| formula | space group | system | method | remark | result |
|---|---|---|---|---|---|
| AgInBi | Imm2 | +2% uniaxial strain parallel to [010] | PBEsol | doubtful | elastic strain energy 0.830 meV atom⁻¹ |
| Si5Ge3 | P-43m | -2.25% uniaxial strain parallel to [110] | Tersoff (force field) | - | elastic strain energy 4.762 meV atom⁻¹; axial stress under uniaxial loading (tensile positive) -3.191 GPa |
| Sb2Ge3O9 | - | 2D form, uniaxial strain εyy = +0.5%, y in-plane and ⊥ shortest lattice vector | PBEsol | - | elastic strain energy 0.013 meV atom⁻¹; in-plane uniaxial stress (+ tensile, − compressive) 0.096 N/m |
| hexagonal cadmium selenide | - | +1% uniaxial strain parallel to [0001] | PBEsol+D3(BJ) | - | elastic strain energy 0.482 meV atom⁻¹; axial stress under uniaxial loading (tensile positive) 0.564 GPa |
| In2PAs | P3m1 | under biaxial strain of +3% in the (0001) plane, other dimensions fixed | r2SCAN | - | elastic strain energy 21.61 meV atom⁻¹; mean biaxial stress (tension positive) 3.948 GPa |
| Si2GeSn | P3m1 | uniaxial [0001] strain of +1.5%, laterally clamped | MACE-MPA-0 (machine-learned potential) | - | elastic strain energy 2.305 meV atom⁻¹; axial stress under uniaxial loading (tensile positive) 1.958 GPa |
| InAl3N4 | P3m1 | -3.6% uniaxial strain parallel to [0001] | PET-OMat-S (machine-learned potential) | - | elastic strain energy 13.92 meV atom⁻¹; axial stress under uniaxial loading (tensile positive) -9.883 GPa |
| Sn2CO2 | - | sheet, +6% biaxial strain in its plane | r2SCAN | - | elastic strain energy 54.04 meV atom⁻¹; mean in-plane stress (σxx + σyy)/2 (negative in compression) 5.329 N/m |
| rock-salt AlAs | Fm-3m | +3% biaxial strain in the (001) plane, other dimensions held | PET-OMAD-S (machine-learned potential) | - | elastic strain energy 18.92 meV atom⁻¹; mean biaxial stress (tension positive) 5.132 GPa |
| SnGeO2 | P4/nmm | (001)-plane biaxial strain: +0.75% | LDA | - | elastic strain energy 1.122 meV atom⁻¹; mean biaxial stress (tension positive) 1.566 GPa |
| lithium zinc phosphate (LiZnPO4) | I-4 | -1% uniaxial strain parallel to [001] | PET-OMat-S (machine-learned potential) | - | elastic strain energy 0.165 meV atom⁻¹; axial stress under uniaxial loading (tensile positive) -0.404 GPa |
| zinc-blende CdTe | F-43m | +3% biaxial strain in the (111) plane, other dimensions held | bond-order (force field) | - | elastic strain energy 15.74 meV atom⁻¹; mean biaxial stress (tension positive) 2.325 GPa |
| silver mercury iodide (Ag2HgI4) | I-4 | (001)-plane biaxial strain: +2.4% | PBEsol | - | elastic strain energy 2.166 meV atom⁻¹; mean biaxial stress (tension positive) 0.393 GPa |
| Hf4SO7 | P1 | -2% uniaxial strain parallel to [010] | SevenNet-l3i5 (machine-learned potential) | - | elastic strain energy 2.557 meV atom⁻¹; axial stress under uniaxial loading (tensile positive) -3.325 GPa |
| SnAl2GeO6 | R3 | +2.4% biaxial strain in the (0001) plane | PBE+D3(BJ) | doubtful: it includes the strain energy of another functional's geometry | elastic strain energy -1.291 meV atom⁻¹ |
| In2GaAlO6 | R3 | (0001)-plane biaxial strain: -1.6% | MACE-MPA-0 (machine-learned potential) | - | elastic strain energy 6.889 meV atom⁻¹; mean biaxial stress (tension positive) -6.277 GPa |
| B1 lead(II) telluride | - | under biaxial strain of +2% in the (001) plane, other dimensions fixed | WC | - | elastic strain energy 10.18 meV atom⁻¹; mean biaxial stress (tension positive) 2.314 GPa |
| molybdenum diselenide (MoSe2) | - | 2D form, uniaxial strain εyy = +2.4%, y in-plane and ⊥ shortest lattice vector | LDA | - | elastic strain energy 6.100 meV atom⁻¹; in-plane uniaxial stress (+ tensile, − compressive) 2.602 N/m |
| PtNi3SiGe3 | Pm | under biaxial strain of -3.6% in the (001) plane, other dimensions fixed | PET-OMat-S (machine-learned potential) | - | elastic strain energy 42.32 meV atom⁻¹; mean biaxial stress (tension positive) -14.60 GPa |
| LaLuCO | R3m | -3% uniaxial strain parallel to [0001] | PBEsol | - | elastic strain energy 7.417 meV atom⁻¹; axial stress under uniaxial loading (tensile positive) -4.729 GPa |
| GdGa3O6 | Cm | under biaxial strain of +3.6% in the (001) plane, other dimensions fixed | MACE-MPA-0+D3(BJ) (machine-learned potential) | - | elastic strain energy 27.11 meV atom⁻¹; mean biaxial stress (tension positive) 9.198 GPa |
| quartz (silicon dioxide) | P3121 | (0001)-plane biaxial strain: -2% | PBEsol | - | elastic strain energy 2.913 meV atom⁻¹; mean biaxial stress (tension positive) -1.726 GPa |
| cubic rhenium trioxide | Pm-3m | (110)-plane biaxial strain: +1% | PET-OMat-S (machine-learned potential) | - | elastic strain energy 3.474 meV atom⁻¹; mean biaxial stress (tension positive) 4.025 GPa |
| zinc phosphide (Zn3P2) | Ia-3 | (001)-plane biaxial strain: +3% | PET-MAD-S 1.6+D3(BJ) (machine-learned potential) | - | elastic strain energy 10.66 meV atom⁻¹; mean biaxial stress (tension positive) 3.160 GPa |
| In4PAs2Sb | Pmm2 | (001)-plane biaxial strain: -1.2% | PET-OMat-S (machine-learned potential) | - | elastic strain energy 1.849 meV atom⁻¹; mean biaxial stress (tension positive) -0.805 GPa |
| Zr2NiZnGe2 | Immm | under biaxial strain of -2.4% in the (010) plane, other dimensions fixed | PET-MAD-S 1.6 (machine-learned potential) | - | elastic strain energy 19.21 meV atom⁻¹; mean biaxial stress (tension positive) -8.242 GPa |
| SiGe | R3m | (0001)-plane biaxial strain: +2.4% | GFN1-xTB (tight binding) | - | elastic strain energy 12.17 meV atom⁻¹; mean biaxial stress (tension positive) 3.365 GPa |
| MgZn3O4 | P3m1 | -0.8% uniaxial strain parallel to [1-100] | PET-OMAD-S+D3(BJ) (machine-learned potential) | - | elastic strain energy 0.270 meV atom⁻¹; axial stress under uniaxial loading (tensile positive) -0.906 GPa |
| ReMoO6 | P4/mmm | (001)-plane biaxial strain: -1% | PET-MAD-S 1.6 (machine-learned potential) | - | elastic strain energy 5.519 meV atom⁻¹; mean biaxial stress (tension positive) -6.821 GPa |
| TeSe5 | P1 | -2% uniaxial strain along [001] | PBEsol | - | elastic strain energy 1.981 meV atom⁻¹; axial stress under uniaxial loading (tensile positive) -1.202 GPa |
| Cu2InAlO4 | P-3m1 | (0001)-plane biaxial strain: -0.8% | PBEsol | - | elastic strain energy 1.291 meV atom⁻¹; mean biaxial stress (tension positive) -1.911 GPa |
| La2ScLuO6 | Pm | -0.5% uniaxial strain parallel to [001] | PBE | - | elastic strain energy 0.166 meV atom⁻¹; axial stress under uniaxial loading (tensile positive) -0.587 GPa |